P_Ga substitutional defect at a 30° Shockley partial with Ga core in GaAs (space group #216) (Burgers vector 1/6⟨112⟩, line along ⟨110⟩, glide plane (111), core structure: glide set, with its core atoms paired along the line, one defect per 16.0 Å of line) was studied in dielectric-dependent r2SCAN hybrid on r2SCAN geometries (remark: the same calculation in r2SCAN missed its lab check in Si; includes the potential of a charged line, which depends on the cell), where its binding energy to the dislocation (positive if they attract, charge +2) equals 1.69 eV. Vanadium on the silicon sublattice at the Si-core 90° Shockley partial dislocation in SiC (space group #216) (Burgers vector 1/6⟨112⟩, line along ⟨110⟩, glide plane (111), core structure: glide set, with the double-period reconstruction, one defect per 12.3 Å of line) was studied in dielectric-dependent r2SCAN hybrid on r2SCAN geometries (remark: the same calculation in r2SCAN missed its lab check in Si), where its binding energy to the dislocation (positive if they attract, Fermi level at mid-gap, charge 0 at the core and +1 in the bulk) equals 0.86 eV. Ge interstitial at the Lomer dislocation in Ge (space group #227) (Burgers vector 1/2⟨110⟩, line along ⟨110⟩, glide plane (001), core structure: 5/7 ring, one defect per 16.1 Å of line) was studied in HSE06 on r2SCAN geometries (remark: the same calculation in r2SCAN missed its lab check in Si; an electronic state is unsure; the crystal between the cell's cores is strongly sheared), where its binding energy to the dislocation (positive if they attract, Fermi level 0.05 eV above the valence band) equals 1.58 eV and its binding energy to the dislocation (positive if they attract, Fermi level 0.14 eV above the valence band) equals 1.76 eV. P-site As at the 30° In-core Shockley partial in InP (space group #216) (Burgers vector 1/6⟨112⟩, line along ⟨110⟩, glide plane (111), core structure: glide set, with its core atoms paired along the line, one defect per 16.7 Å of line) was studied in dielectric-dependent r2SCAN hybrid on r2SCAN geometries (remark: the same calculation in r2SCAN missed its lab check in Si), where its binding energy to the dislocation (positive if they attract, charge 0) equals 0.10 eV. Within r2SCAN, Pt interstitial at the Lomer dislocation in Si (space group #227) (Burgers vector 1/2⟨110⟩, line along ⟨110⟩, glide plane (001), core structure: 5/7 ring, one defect per 15.4 Å of line) (remark: this method missed its lab check; the crystal between the cell's cores is strongly sheared) is found to have a binding energy to the dislocation (positive if they attract, charge 0) of 1.49 eV. Sn replacing Zn at a mixed edge–screw threading dislocation with an a+c Burgers vector in ZnO (space group #186) (b = 1/3⟨11-23⟩, line direction [0001], slip plane (1-100), lowest-energy core found, one defect every 10.4 Å along the line) was studied in dielectric-dependent r2SCAN hybrid on r2SCAN geometries (remark: the same calculation in r2SCAN missed its lab check in Si; may not be converged with the cell's size), where its binding energy to the dislocation (positive if they attract, charge +2) equals 1.27 eV. Substitutional Mg on the Ga site at the Ga core of a Lomer dislocation in GaP (space group #216) (Burgers vector 1/2⟨110⟩, line along ⟨110⟩, glide plane (001), core structure: 5/7 ring, one defect per 15.4 Å of line) was studied in r2SCAN (remark: this method missed its lab check in Si; includes the potential of a charged line, which depends on the cell; the crystal between the cell's cores is strongly sheared), where its binding energy to the dislocation (positive if they attract, charge -1) equals 0.49 eV. Y_Rh at the 1/2⟨110⟩ edge dislocation in Rh (space group #225) (b = 1/2⟨110⟩, ξ ∥ ⟨112⟩, (111) glide plane, defect repeated periodically every 9.3 Å along the line) was studied in r2SCAN on PBEsol geometries (remark: this method missed its lab check in other metals), where its binding energy to the dislocation (positive if they attract) equals 1.23 eV. Ir_Zr at an edge ⟨a⟩ dislocation with a prismatic glide plane in Zr (space group #194) (b = 1/3⟨11-20⟩, ξ ∥ [0001], gliding on (1-100), periodic images of the defect 10.2 Å apart along the line) was studied in RPBE on PBEsol geometries (remark: the same calculation in r2SCAN missed its lab check in other metals), where its binding energy to the dislocation (positive if they attract) equals 1.37 eV. Carbon on the aluminum sublattice at a threading edge dislocation with b = 1/3⟨11-20⟩ in AlN (space group #186) (Burgers vector 1/3⟨11-20⟩, line along [0001], glide plane (1-100), core structure: 4 ring, one defect per 10.0 Å of line) was studied in HSE06 on r2SCAN geometries (remark: the same calculation in r2SCAN missed its lab check in Si; the clean core has a lower form, which was corrected for; the core shifts or is rebuilt, so it depends on the defects' spacing), where its binding energy to the dislocation (positive if they attract, Fermi level 0.5 eV above the valence band) equals 5.22 eV and its binding energy to the dislocation (positive if they attract, Fermi level 3.72 eV above the valence band) equals 5.40 eV. Within r2SCAN, the V_Al defect at the 90° Shockley partial with As core in AlAs (space group #216) (Burgers vector 1/6⟨112⟩, line along ⟨110⟩, glide plane (111), core structure: glide set, with the double-period reconstruction, one defect per 16.1 Å of line) (remark: this method missed its lab check in Si; includes the potential of a charged line, which depends on the cell) is found to have a binding energy to the dislocation (positive if they attract, Fermi level 0.78 eV above the valence band) of 1.76 eV and a binding energy to the dislocation (positive if they attract, Fermi level 1.18 eV above the valence band) of 2.23 eV.